* Ti/Ir(111) (single adatom, B step, triangular microfacet): r2SCAN+rVV10 (remark: the program warned about an electronic state) energy change on moving from the terrace to the foot of the step -0.708 eV
* the gas-phase protolysis RuF5 + (CH3)2NNH2 → Ru(CH3N(CH3)NH)F4 + HF: ωB97X-D3(BJ) H-F distance (new bond, second product) 0.93 Å, Mayer bond order of the second product's new hydrogen–fluorine bond 0.97
* free-standing (001) slab of antipolar orthorhombic (Pbca) HfO2 with 6 cation layers, hkl in the 10.0 × 5.2 × 5.0 Å cell setting, 5 H2O/52 Å² adsorbed on each face: r2SCAN on r2SCAN+rVV10 geometries (remark: the same calculation in r2SCAN+rVV10 missed its lab check; the bare film is only metastable) adsorption energy per H2O relative to the bare film (negative if favorable) -1.408 eV
* hydroxylated Al2O3(0001) of the α phase, with 15.3 bridging OH groups per nm², reaction O-GaMe2* + H2O → O-GaMe(OH)* + CH4 (co-reactant's ligand exchange; following O-H* + GaMe3 → O-GaMe2* + CH4; the grafted Ga is bonded to one O and one OH of the surface), simulation box cross-sectional area: 1.37 nm2: r2SCAN+rVV10 (remark: this method missed its lab check on barriers) energy barrier relative to the adsorbed reactants 1.14 eV, relative energy of the TS (separated reactants = 0) 0.36 eV, reverse energy barrier from the product state before desorption 1.42 eV
* wurtzite ZnO [P63mc, No. 186], defect pair of an Ag atom occupying a Zn lattice site and a S atom occupying an O lattice site, lowest-energy configuration for each charge state: DFT-HSE06 (remark: its two charges lie on unlike sites or axes; not checked against measurements) (3+/0) charge transition level above the VBM 0.77 eV, pressure coefficient of the (+3/0) charge transition level with respect to the valence band edge -25 meV/GPa, pressure coefficient of EC − ε(+3/0) 41 meV/GPa
* α-cristobalite SiO2(101) with 4.9 single silanols per nm², band of the umbrella of CH3 bonded to C (mixed with the wag of CH2 bonded to C and N; 2 modes per cell) at the reacting site after the step O-H* + SiMe3(NEt2) → O-SiMe2(NEt2)* + CH4, 1.6 nm² cell: rev-vdW-DF2 (remark: not checked against measurements; the product may have lower forms) IR intensity per cell from the dynamic dipole normal to the surface 18 km/mol
* an O dangling bond (backed by two Hf) near the interface of amorphous HfO2 on monolayer WS2, 1.5 Å into the amorphous HfO2 from interface 2: r2SCAN+rVV10 (remark: one site in one model; shallow levels aren't counted) lowest-energy charge state throughout the monolayer WS2 gap -1 e
* cubic Co [Fm-3m, No. 225], Br_i migration, ferromagnetic, on the way Br takes a site of Co and pushes that atom out, at the highest saddle for diffusion in three dimensions, Br next to 12 Co, host Co displaced off the lattice sites: RPBE (remark: rough, from a coarse k-mesh) V_rel 28.1 Å³
* the reaction chd* → cyclo[CH2CHCHCHCHCH]* + H* on Rh(111) precovered with 1.3 hfac per nm², 1.57 nm² cell, chd: 1,3-cyclohexadiene, hfac: hexafluoroacetylacetonate: harmonic transition-state theory on r2SCAN+rVV10//rev-vdW-DF2 (remark: the same calculation in rev-vdW-DF2 missed its lab check on clean surfaces' barriers; the slab's lower magnetic state isn't used; may be too fast, as any rise to the separated fragments isn't counted) log₁₀ of the forward rate constant kf (s⁻¹) at 200 °C 11.7, log₁₀ of the forward rate constant kf (s⁻¹) at 300 °C 12.0, log₁₀ of the forward rate constant kf (s⁻¹) at 400 °C 12.2
* Pt(MeCp)Me3 adsorbed on bare rutile TiO2(110), coverage 0.87 × 10¹⁴ cm⁻², molecular state: r2SCAN+rVV10 length of the shortest adsorbate-to-surface H-Ti bond 2.38 Å, largest adsorption-induced change in Pt-C bond length -0.033 Å
* β-Ga2O3 [C2/m], Be on Ga's site next to Be on Ga's site, charge -1, spin 1/2, on the Ga site with 4 O at a mean 1.84 Å and the Ga site with 4 O at a mean 1.84 Å, about Cs symmetry, nucleus: Ga with 6 O at 1.92 to 2.21 Å, 4.41 Å from the atom with the most spin, mean of 2 alike: PBEsol on HSE06 geometries nuclear quadrupole coupling constant (NQCC) of gallium-69 11.6 MHz, Voronoi spin population of the atom 0.000 electrons
* interstitial O near the interface of amorphous Al2O3 on amorphous InGaZnO4, 6.0 Å into the amorphous InGaZnO4 from interface 2, bonded to 2 O at charge +2, bonded to 1 Ga + 3 In + 1 Zn at charge -2: TASK (remark: one site in one model; a metastable level in HSE06; the glass itself may hold the carrier; the defect moves or rebonds away from this site; not converged with the cell's size; the same calculation in HSE06 missed its lab check) (+1/0) charge transition level above the a-InGaZnO4 VBM 0.14 eV
* trigonal Ta2N [P-31m, No. 162], Zr atom occupying a Ta lattice site: PBEsol on r2SCAN geometries (remark: not checked against measurements) solution energy of Zr relative to bulk Zr and bulk Ta -0.59 eV
* ordered Hf0.5Zr0.5O2 [Pc, No. 7], defect pair of a Sr atom occupying a Hf lattice site and an O vacancy, polar orthorhombic phase, Hf and Zr in alternate (001) planes, charge -1, spin 1/2, on the O site with 2 Hf and 1 Zr at a mean 2.11 Å, about C1 symmetry, nucleus: Zr with 7 O at 2.04 to 2.27 Å, 3.53 Å from the atom with the most spin: DD-PBE0 on HSE06 geometries CQ(⁹¹Zr) 21.7 MHz, Voronoi spin population of the atom 0.008 electrons
* AlCl3 adsorbed on Al/Sc-terminated Al3Sc(111) precovered with 3.0 (Cp) per nm², 2.03 nm² cell: rev-vdW-DF2 (remark: this method missed its lab check on clean surfaces; the surface itself rearranges; may include a further rebuilding of the surface) E_ads (negative if bound) -1.43 eV
* Ru(CH3NC(CH3)NCH2)(Me-amd)(CO)2 adsorbed on Al/Ru-terminated RuAl(110), Me-amd: N,N'-dimethylacetamidinate: rev-vdW-DF2 Bader net charge Q_ads -2.51 e, work function change upon adsorption at one adsorbate per 1.77 nm² -1.12 eV, highest unscaled harmonic adsorbate frequency ω_max 3076 cm-1
* GaAlSb2 [P-4m2], I on Sb's site, an ordered alloy, with the pure elements as reservoirs: DFT-HSE06 (remark: not checked against measurements) formation energy for EF in the middle of the band gap 1.32 eV, thermodynamically stable charge state at EF = E_VBM + Eg/2 2 e, defect formation energy of the +2 charge state for EF at the valence band edge 0.23 eV, defect formation energy of the 0 charge state for EF at the valence band edge 2.04 eV
* glassy Si4O5N2, reaction Si-N + HCl → Si-Cl + H-N of one molecule with one Si-N bond, product state of a bond of 1.73 Å taken as typical, attacked Si having 2 O and 2 N neighbours, leaving N having 3 Si neighbours at 107° and 129° from the bond: r2SCAN+rVV10 (remark: a learned potential made the glass; the attacked bond doesn't fully break) d(Si–N) between the attacked and leaving atoms 1.89 Å, d(Si–Cl) between the attacked atom and the Cl from the molecule 2.26 Å, interatomic distance between the reacting molecule's Cl and the migrating H 2.33 Å, distance between the leaving-group nitrogen and the transferring hydrogen 1.05 Å
* F on O's site in amorphous In-Ga oxide (In:Ga = 1:5), at an O site originally bonded to Ga at 1.85 Å, Ga at 1.85 Å, Ga at 1.89 Å: DFT-HSE06 (remark: a learned potential made the glass; not checked against measurements; one site in one model; includes a lasting rearrangement of the glass) Fermi level, counted upwards from the conduction band minimum, at which the ion takes two electrons and parts into a neutral O vacancy and a distant ion (charge +1) 0.23 eV
* amorphous InGaZnO4 surface carrying 6.9 × 10¹⁴ OH/cm², band of the O-H stretch of hydrogen-bonded OH bonded to two Zn (one mode per cell) at the reacting site after the step O-HfCl3* + H2O → O-HfCl2(OH)* + HCl (earlier: HfCl4 binds at O-H and loses Cl as HCl), computational cell 1.2 nm² in area: DFT-PBEsol (remark: such values missed their lab check in r2SCAN+rVV10; one small patch, and a learned potential made the glass; other bonds also changed, which the equation doesn't show; the product may have lower forms) harmonic normal-mode frequency 3288 cm-1
* amorphous GaZnO_x (Ga/Zn = 2/1), Ga atom (bonded to 4 O; 2.43 Å from the defect) at interstitial H (charge -1; as a hydroxyl; nearest metals Zn at 2.4 Å, Ga at 2.4 Å, Ga at 2.4 Å, Zn at 2.5 Å and Ga at 2.6 Å): LAK on r2SCAN geometries (remark: such values missed their lab check; a learned potential made the glass; metals trap two of the electrons; includes a lasting rearrangement of the glass) C_Q (e²qQ/h) of ⁷¹Ga 12.4 MHz
* single silicon vacancy near the boundary between SiO2 and (110) Si0.75Ge0.25 epitaxially strained to Si, 0.8 Å deep in Si0.75Ge0.25 from interface 1, site coordinated by 1 O and 3 Si: DFT-HSE06 (remark: one site in one model; one charge is only metastable; includes a wider rearrangement of the stack; not converged with the cell's size; this method missed its lab check) (+2/+1) charge transition level above the VBM of Si0.75Ge0.25 -0.36 eV, E_CBM(Si0.75Ge0.25) − ε(+2/+1) 1.26 eV, (+2/+1) charge transition level above the a-SiO2 VBM 3.45 eV, (+2/+1) charge transition level below the CBM of amorphous SiO2 4.02 eV
* cubic Y2O3 [Ia-3, No. 206], Zn atom occupying an Y lattice site, charge 0, spin 1/2, on the Y site with 6 O at a mean 2.28 Å, about C1 symmetry, nucleus: Zn with 4 O at 2.00 to 2.21 Å, part of the defect, 2.86 Å from the atom with the most spin: r2SCAN on HSE06 geometries (remark: a lower, rearranged state exists; the sign means little, as η is near 1) quadrupole coupling constant of ⁶⁷Zn 7.34 MHz
* boron–scandium pair on the gallium sublattice at the 180-degree (21-30) domain wall in wurtzite-type GaN, IDB* inversion domain boundary, kinks every 2½ unit cells, wall step by motion of these kinks, defect charge 0, positions (0.333, 0.667, 0) and (-0.667, -0.333, 0) in units of the nonpolar parent's lattice vectors, 1 defect per 87 Å² of wall: r2SCAN on r2SCAN+rVV10 geometries (remark: not checked against measurements) Eb to the domain wall (positive if attractive) 0.336 eV, absolute domain-to-domain energy difference of the defect 0.000 eV